Computed values

Zr10AlSnSb4 (space group I422); LDA; DOS within ~0.4 eV of EF 0.773 states/eV per atom
δ′-dititanium nitride; r2SCAN+rVV10+SOC; DOS within ~0.4 eV of EF 0.452 states/eV per atom
Sc5PtAu4 (space group P4/mmm), titanium at the scandium position (site 2 of 3), site fraction 1/20; r2SCAN+SOC; DOS within ~0.4 eV of EF 0.722 states/eV per atom
Sr2Pd4Sn3As (space group P-4m2), Ag substituting for Pd (site 3 of 3), 1 in 16; r2SCAN; DOS within ~0.4 eV of EF 0.448 states/eV per atom